DFT results

* tetragonal Mo₂RhCo in P4/mmm, W_{Mo}, 1 in 16: r2SCAN+rVV10 substitution energy 0.05 eV